When LiAgSc2Se3Te (P1, No. 1) is calculated with LDA (remark: doubtful: it includes the strain energy of another functional's geometry), the ΔEf is -1.04 eV/atom.

When In3BAs3Sb (Pm) is calculated with r²SCAN, the ΔEf is -0.01 eV/atom.

When Sr2Ca2Zn2BiAs3 (Cm, No. 8) is calculated with PBEsol, the ΔEf is -0.92 eV/atom.

When In3GaN3Sb (Cm, No. 8) is calculated with AM05 (remark: doubtful: it includes the strain energy of another functional's geometry), the ΔEf is 0.13 eV/atom.

When InAlBP3 (Pmn2_1, No. 31) is calculated with LDA, the ΔEf is -0.22 eV/atom.

When LiNO2 (Amm2, No. 38) is calculated with PBEsol+D3, the ΔEf is -0.91 eV/atom. Experimentally, LiNO2 (phase not stated) has a formation enthalpy of -372.4 kJ/mol (298 K).

When Mg3Sb2O8 (R-3m, No. 166) is calculated with PBEsol, the ΔEf is -1.94 eV/atom.

We ran PBEsol on Ni2CoIn3 (Cmmm, No. 65) and found that its ΔEf is -0.12 eV/atom.

We ran HSE06 on Mg4STe3 (Cm, No. 8) and found that its ΔEf is -1.14 eV/atom.

When sodium bismuth fluoride (P4/mmm, No. 123) is calculated with SCAN, the ΔEf is -2.69 eV/atom.

We ran PET-OMat-S (machine-learned potential) on Zn3Se2Te (P3m1) and found that its ΔEf is -0.61 eV/atom.

We ran PET-OMat-S (machine-learned potential) on HfTiMoNi (F-43m) and found that its ΔEf is -0.24 eV/atom.

We ran MACE-MPA-0+D3(BJ) (machine-learned potential) on Be3Zn2Te5 (R3m, No. 160) and found that its ΔEf is -0.30 eV/atom.

When Cd4LaY (F-43m) is calculated with HSE06, the ΔEf is -0.36 eV/atom.

We ran r²SCAN on CuZr2Sb3 (P-4m2, No. 115) and found that its ΔEf is -0.53 eV/atom.

When Sc3Hf2ZrNi6 (C2/m, No. 12) is calculated with PBEsol, the ΔEf is -0.45 eV/atom.